Computed values

compound, space group, case, functional, remark, result
Cu2HgSiS4, Pmn21, "Zn substituting for Hg, 1 in 4", PET-OMat-S (machine-learned potential), -, substitution energy -1.23 eV
Ti5In2Bi, I4/mmm, "(100) surface, 8.4 Å film", DFT (LDA), -, "near-Fermi-level density of states (DOS, window half-width ≈ 0.2 eV) 1.191 states/eV per atom"
Ti5Pt, P2/m, -, r2SCAN-L, -, "near-Fermi-level density of states (DOS, window half-width ≈ 0.4 eV) 1.312 states/eV per atom"
Ca₂Pd₃Si, R3̄m, -, DFT-HSE06, -, incompressibility 97 GPa
Lu₂MnSe₄, I4₁/amd, -, DFT-HSE06, -, calculated largest energy gap near the Fermi level 1.753 eV; calculated E_LUMO − E_HOMO 1.753 eV; largest single-site spin moment (m_max) 4.588 Bohr magnetons
Pt₂NiCu₉(0001) surface, P3̄m1, slab thickness = 18.8 Å, EV93, -, work function Φ 4.31 eV
ordered PbS₀.₆₂₅Se₀.₃₇₅, Pmm2, "neutral Se self-interstitial, 32-atom cell, chemical potentials of the pure elements", PET-OMat-S (machine-learned potential), -, ΔEf 1.40 eV
wolframite-type ScTaO₄, -, "substitutional Ni impurity at the Ta site, 1 in every 4 substituted", DFT-r2SCAN, -, length of lattice vector a 4.772 angstrom; lattice parameter b 5.590 angstrom; cell length c 5.084 angstrom; mean dopant–neighbour distance over the 6 closest atoms 1.880 angstrom; ΔV_atom/V_atom -3.027 %
Ti3Ir2NiIn2Al, Amm2, -, r2SCAN+rVV10, -, average volume per atom 15.7 Å3/atom
Zr₂RuRh, Amm2, -, DFT (LDA), doubtful: it includes the strain energy of another functional's geometry, ZrRh–ZrRu mixing energy (Cmcm endmembers as reference) -20.74 meV per atom
Ta₅Sn, -, "film, in (010) orientation,, approx. thickness: 14 Å, orientation: {110} (parent cubic basis), substitution: V for outermost Ta", DFT-PBEsol, doubtful, calculated band gap Eg 0.00 eV
Sc4IrCu2In, R-3m, "(11-20) surface, 9.3 Å film", DFT-r2SCAN, -, surface energy σ 1.31 J m-2
Al₅N₃As₂, C2, -, MS-PBEl, -, harmonic average of the effective mass of holes over crystal directions 1.271 m_0
Zr6N2O, Pnnm, "neutral N vacancy, 36-atom cell, from the pure elements", DFT-HSE06, doubtful: it includes the strain energy of another functional's geometry, ΔEf 3.54 eV
La8Sb5S3, R-3m, -, DFT-PBEsol, -, calculated band gap Eg 0.00 eV
Sc3Sn, Pm-3m, "(111) surface, 5.1 Å film", DFT-PBEsol, -, work function Φ 3.73 eV